Computed values

At the PW6B95-D3(BJ)//ωB97X-D3(BJ) level, the pre-reaction complex for the gas-phase abstraction reaction Ta(CH3)3Cl2 + O → Ta(CH2)(CH3)2Cl2 + OH (triplet state) (remark: not checked against measurements) shows an enthalpy relative to the separated reactants at 298 K of -272.5 kJ mol⁻¹.
At the PW6B95-D3(BJ)//ωB97X-D3(BJ) level, an intermediate along the protonolysis pathway GeCl(NH2)3(g) + NH3(g) → Ge(NH2)4(g) + HCl(g) (multiplicity = 1, with the newly formed Ge-N bond, the pre-existing H-N bond and no other reacting bond) (remark: not checked against measurements) shows an enthalpy relative to the separated reactants at 298 K of 19.7 kJ mol⁻¹.
According to PBE0-D3(BJ)//ωB97X-D3(BJ), the product adduct in the gas-phase ligand-exchange reaction of YCl3 with SiH2I2 to give YCl2I and SiH2ClI (singlet state) (remark: not checked against measurements) has an enthalpy relative to the separated reactants at 298 K of -71.2 kJ mol⁻¹.
At the r2SCAN-D4//ωB97X-D3(BJ) level, the product complex of the gas-phase protolysis Ir(OH)2F4 + H2O → Ir(OH)3F3 + HF (quartet) (remark: not checked against measurements; strong spin-orbit coupling is left out) shows an enthalpy relative to the separated reactants at 298 K of -56.8 kJ mol⁻¹.
At the PBE0-D3(BJ)//ωB97X-D3(BJ) level, the reactant complex of the gas-phase silylation Co(tmeda)Cl2 + SiHCl3 → Co(SiCl3)(tmeda)Cl + HCl (quartet; tmeda: tetramethylethylenediamine) (remark: not checked against measurements) shows an enthalpy relative to the separated reactants at 298 K of -22.2 kJ mol⁻¹.
According to PBE0-D3(BJ)//ωB97X-D3(BJ), the product complex of the gas-phase ligand exchange Ru(Me-amd)2(CO)2 + SiH2I2 → Ru(Me-amd)I(CO)2 + SiH2IN(C(CH3)(NCH3))(CH3) (singlet; Me-amd: N,N'-dimethylacetamidinate) (remark: not checked against measurements) has an enthalpy relative to the separated reactants at 298 K of -122.9 kJ mol⁻¹.
At the PBE0-D3(BJ)//ωB97X-D3(BJ) level, the reactant complex of the gas-phase protolysis SiH(N(CH3)2)3 + HCOOH → SiH(N(CH3)2)2(OCHO) + HN(CH3)2 (singlet) (remark: not checked against measurements) shows an enthalpy relative to the separated reactants at 298 K of -42.5 kJ mol⁻¹.
At the PW6B95-D3(BJ)//ωB97X-D3(BJ) level, the product adduct in the gas-phase ligand-exchange reaction of MoO2Cl2 with Ga(CH3)3 to give MoO2(CH3)Cl and Ga(CH3)2Cl (singlet state) (remark: not checked against measurements) shows an enthalpy relative to the separated reactants at 298 K of -99.1 kJ mol⁻¹.
According to PBE0-D3(BJ)//ωB97X-D3(BJ), the reactant complex of the gas-phase protolysis WBr5 + CH3CH(CH3)OH → W(CH3CH(CH3)O)Br4 + HBr (doublet) (remark: not checked against measurements; strong spin-orbit coupling is left out) has an enthalpy relative to the separated reactants at 298 K of -78.9 kJ mol⁻¹.
According to PBE0-D3(BJ)//ωB97X-D3(BJ), the reactant complex of the gas-phase oxidative addition Cu(hfac) + CH3OH → CuH(CH3O)(hfac) (singlet; hfac: hexafluoroacetylacetonate) (remark: not checked against measurements) has an enthalpy relative to the separated reactants at 298 K of -86.9 kJ mol⁻¹.
At the ωB97M-V//ωB97X-D3(BJ) level, the reactant complex of the gas-phase protolysis RuF5 + CH3OH → Ru(CH3O)F4 + HF (quartet) (remark: not checked against measurements) shows an enthalpy relative to the separated reactants at 298 K of -164.9 kJ mol⁻¹.
According to ωB97M-V//ωB97X-D3(BJ), the post-reactive complex in the gas-phase abstraction reaction of Nb(CH3O)5 with NH2 to give Nb(CH3O)4(HCHO) and NH3 (S = 1/2) (remark: not checked against measurements) has an enthalpy relative to the separated reactants at 298 K of -123.7 kJ mol⁻¹.
According to r2SCAN-D4//ωB97X-D3(BJ), the reactant complex of the gas-phase abstraction Mo((CH3)3CN)2(N(CH3)2)2 + CH3 → Mo((CH3)3CN)2(CH3NCH2)(N(CH3)2) + CH4 (S = 1/2) (remark: not checked against measurements) has an enthalpy relative to the separated reactants at 298 K of -8.4 kJ mol⁻¹.
According to PW6B95-D3(BJ)//ωB97X-D3(BJ), a ligand-exchange intermediate for RhHCl2(g) + BH3(g) → RhH2Cl(g) + BH2Cl(g) (triplet, with both the old and the new bonds, off the path) (remark: not checked against measurements) has an enthalpy relative to the separated reactants at 298 K of -131.8 kJ mol⁻¹.
At the r2SCAN-D4//ωB97X-D3(BJ) level, an intermediate of the gas-phase ligand exchange Ir(Me-amd)(CO)2 + AlCl3 → IrCl(CO)2 + Al(Me-amd)Cl2 (singlet, with both the old and the new bonds; Me-amd: N,N'-dimethylacetamidinate) (remark: not checked against measurements) shows an enthalpy relative to the separated reactants at 298 K of -157.4 kJ mol⁻¹.
According to r2SCAN-D4//ωB97X-D3(BJ), the product complex of the gas-phase protolysis MnCp2 + CH3C(O)OH → Mn(CH3C(O)O)Cp + CpH (sextet) (remark: not checked against measurements; a ground state's spin is unsure) has an enthalpy relative to the separated reactants at 298 K of -75.7 kJ mol⁻¹.
According to r2SCAN-D4//ωB97X-D3(BJ), the reactant-side complex (gas-phase ligand exchange, RuHCl(CO)3 + BH3 → RuH2(CO)3 + BH2Cl) (singlet state) (remark: not checked against measurements) has an enthalpy relative to the separated reactants at 298 K of -72.5 kJ mol⁻¹.
According to PW6B95-D3(BJ)//ωB97X-D3(BJ), a ligand-exchange intermediate for BBr3(g) + AlI3(g) → BBr2I(g) + AlBrI2(g) (singlet state, old and new bonds both present) (remark: not checked against measurements) has an enthalpy relative to the separated reactants at 298 K of -27.4 kJ mol⁻¹.
At the PW6B95-D3(BJ)//ωB97X-D3(BJ) level, the product complex of the gas-phase protonolysis Sn(N(CH3)2)4 + HCOOH → Sn(N(CH3)2)3(HCOO) + HN(CH3)2 (singlet state) (remark: not checked against measurements) shows an enthalpy relative to the separated reactants at 298 K of -112.8 kJ mol⁻¹.
At the ωB97M-V//ωB97X-D3(BJ) level, the reactant-side complex (gas-phase insertion, MoOCl3 + SiF2 → MoO(SiClF2)Cl2) (S = 1/2) (remark: not checked against measurements) shows an enthalpy relative to the separated reactants at 298 K of -50.8 kJ mol⁻¹.
At the ωB97M-V//ωB97X-D3(BJ) level, the product complex of the gas-phase ligand exchange Ni(dmap)2 + AlH3 → NiH(dmap) + AlH2(dmap) (singlet; dmap: 1-dimethylamino-2-propoxide) (remark: not checked against measurements; spin-contaminated) shows an enthalpy relative to the separated reactants at 298 K of -289.2 kJ mol⁻¹.
According to PBE0-D3(BJ)//ωB97X-D3(BJ), the reactant complex of the gas-phase insertion Al(CH3CH(CH3)O)(CH3)2 + GeH2 → Al(CH3CH(CH3)O)(GeH2CH3)(CH3) (singlet state) (remark: not checked against measurements) has an enthalpy relative to the separated reactants at 298 K of -155.4 kJ mol⁻¹.
According to PW6B95-D3(BJ)//ωB97X-D3(BJ), the reactant complex of the gas-phase abstraction Ni(tmeda)Cl2 + F → Ni(CH3N(CH3)CH2CHN(CH3)CH3)Cl2 + HF (doublet; tmeda: tetramethylethylenediamine) (remark: not checked against measurements; spin-contaminated) has an enthalpy relative to the separated reactants at 298 K of -198.7 kJ mol⁻¹.
According to ωB97M-V//ωB97X-D3(BJ) (ωB97X-V for some structures), the pre-reactive complex of CH3CH(CH3)OH and Ni(acac)2 on the gas-phase protolysis path eliminating acacH to give Ni(CH3CH(CH3)O)(acac) (triplet; Hacac: acetylacetone (enol), acac: acetylacetonate) (remark: not checked against measurements; a ground state's spin is unsure) has an enthalpy relative to the separated reactants at 298 K of -67.2 kJ mol⁻¹.
According to PW6B95-D3(BJ)//ωB97X-D3(BJ), the pre-reactive complex for the oxidative addition reaction Ru(CH2CHCHCH2)(CO)2 + CH3OH → RuH(CH2CHCHCH2)(CH3O)(CO)2 in the gas phase (singlet state) (remark: not checked against measurements) has an enthalpy relative to the separated reactants at 298 K of -57.3 kJ mol⁻¹.
At the r2SCAN-D4//ωB97X-D3(BJ) level, the reactant complex of the gas-phase protolysis TaH3Cp2 + HCOOH → TaH3(HCOO)Cp + CpH (singlet state) (remark: not checked against measurements) shows an enthalpy relative to the separated reactants at 298 K of -40.2 kJ mol⁻¹.
At the ωB97M-V//ωB97X-D3(BJ) level, the product adduct in the gas-phase ligand-exchange reaction of Ti(CH3)I3 with Al(CH3)3 to give Ti(CH3)2I2 and Al(CH3)2I (singlet state) (remark: not checked against measurements) shows an enthalpy relative to the separated reactants at 298 K of -56.5 kJ mol⁻¹.
According to PBE0-D3(BJ)//ωB97X-D3(BJ), the product complex of the gas-phase abstraction Pt(MeCp)(CH3)3 + O → Pt(cyclo[C(CH2)CHCHCHCH])(CH3)3 + OH (triplet) (remark: not checked against measurements) has an enthalpy relative to the separated reactants at 298 K of -67.3 kJ mol⁻¹.
According to PW6B95-D3(BJ)//ωB97X-D3(BJ), the pre-reaction complex of the gas-phase protolysis MoI4 + N2H4 → Mo(NH2NH)I3 + HI (triplet state) (remark: not checked against measurements) has an enthalpy relative to the separated reactants at 298 K of -101.6 kJ mol⁻¹.
At the ωB97M-V//ωB97X-D3(BJ) level, an intermediate of the gas-phase ligand exchange ZrF4 + Al(N(CH3)2)3 → Zr(N(CH3)2)F3 + Al(N(CH3)2)2F (singlet, with both the old and the new bonds) (remark: not checked against measurements) shows an enthalpy relative to the separated reactants at 298 K of -209.5 kJ mol⁻¹.
At the ωB97M-V//ωB97X-D3(BJ) level, the reactant complex of the gas-phase abstraction Rh(acac)(cod) + CH3 → Rh(CH3C(O)CHC(CH2)O)(cod) + CH4 (doublet; acac: acetylacetonate, cod: 1,5-cyclooctadiene) (remark: not checked against measurements) shows an enthalpy relative to the separated reactants at 298 K of -61.8 kJ mol⁻¹.
According to PBE0-D3(BJ)//ωB97X-D3(BJ), the product complex of the gas-phase silylation Zr(N(CH3)2)4 + SiH4 → Zr(N(CH3)2)3(SiH3) + HN(CH3)2 (singlet state) (remark: not checked against measurements) has an enthalpy relative to the separated reactants at 298 K of 5.7 kJ mol⁻¹.